Calculated properties

compound  symmetry  case  method  remark  electron work function [eV]
Si<sub>4</sub>C(100) slab  #119  7.0-Å-thick slab  DFT (LDA)  doubtful: the cells may differ in a second way, such as a distortion that only some of them made, so their differences needn't come from the stated change  4.96